[DFT-r2SCAN] metallic rhodium (Rh) (Fm-3m), decohesion at a (111) layer of chromium atoms substituting for rhodium, 4.0 Cr per nm² or 1 per 4 primitive cells of the plane, neutral cell, cut between atomic planes 2.19 Å apart (remark: this method missed its lab check; r2SCAN probably overstates the clean faces' magnetism): change in relaxed work of separation per Cr atom (bulk-to-surface segregation energy, negative if embrittling) = 0.08 eV, relative change in relaxed W_sep vs. the pure crystal = 1.1 %